Calculated properties

* NbVGe₂Sb₂ (P4mm): r2SCAN (remark: metallic, and in good metals electrons carry most of the heat) K/μ 1.35, compressional wave velocity 5.61 km/s, transverse elastic wave velocity v_t 3.42 km/s, average acoustic velocity 3.78 km/s, θ_D 428 K, minimum lattice contribution to the thermal conductivity 1.0 W m-1 K-1